Simulation summary

| compound | space group | case | method | result |
|---|---|---|---|---|
| Zr4HfN5 | I4/mmm, tetragonal | Nb_Zr (site 2 of 2), x_Nb = 12.5% | r2SCAN meta-GGA | lattice parameter a 3.216 Å; cell length c 22.86 Å; average nearest-neighbor distance at the 6-coordinate dopant site 2.283 Å; relative change in volume per atom -1.117 % |
| Al4In4As5Sb3 | Cm, monoclinic | P_As (site 3 of 5), 1 out of 10 | r2SCAN meta-GGA | lattice parameter a 28.08 Å; b 4.273 Å; cell length c 7.419 Å; average nearest-neighbor distance at the 4-coordinate dopant site 2.559 Å; relative change in volume per atom -0.636 % |
| monoclinic NbGdO4 | - | Cu_Nb, x_Cu = 12.5% | DFT (PBEsol) | lattice parameter a 6.949 Å; b 10.97 Å; cell length c 5.041 Å; average nearest-neighbor distance at the 4-coordinate dopant site 1.896 Å; relative change in volume per atom -1.095 % |
| Hf5Te4 | I4/m, tetragonal | - | r2SCAN meta-GGA | lattice parameter a 10.73 Å; cell length c 3.786 Å |
| TaHfS2Se2 | P-3m1, trigonal | Te_Se, 1 out of 8 | r2SCAN+D3(BJ) | lattice parameter a 3.569 Å; cell length c 12.26 Å; average nearest-neighbor distance at the 3-coordinate dopant site 2.794 Å; relative change in volume per atom 1.629 % |
| Nb4BaO6 | P4/mmm, tetragonal | Ca_Ba, 1 out of 4 | r2SCAN meta-GGA | lattice parameter a 4.187 Å; cell length c 8.181 Å; average nearest-neighbor distance at the 12-coordinate dopant site 2.903 Å; relative change in volume per atom -0.690 % |
| SbSe2 | C2/m, monoclinic | - | HSE06+D3 | lattice parameter a 11.32 Å; b 4.023 Å; cell length c 8.024 Å; volumetric mass density 5.441 g/cm3; avg. NN distance rNN 2.499 Å; β (conventional cell) 110.8 deg |
| Yb3Cu4Si4 | C2/m | - | r2SCAN meta-GGA | lattice parameter a 7.720 Å; b 13.48 Å; cell length c 4.117 Å |
| Al3AgSc4 | Pmmm, orthorhombic | La_Sc (next to 8 Al), 1 out of 16 | r2SCAN meta-GGA | lattice parameter a 3.441 Å; b 4.822 Å; cell length c 9.648 Å; average nearest-neighbor distance at the 8-coordinate dopant site 3.125 Å; relative change in volume per atom 2.533 % |
| MoW2NbS8 | Imm2, orthorhombic | - | r2SCAN+D3(BJ) | lattice parameter a 3.212 Å; b 24.43 Å; cell length c 5.566 Å |
| NaO | P63/mmc | - | r2SCAN meta-GGA | lattice parameter a 3.680 Å; cell length c 8.320 Å |
| Zn4AuPtLa2 | Amm2, orthorhombic | - | r2SCAN meta-GGA | lattice parameter a 7.072 Å; b 4.536 Å; cell length c 10.06 Å |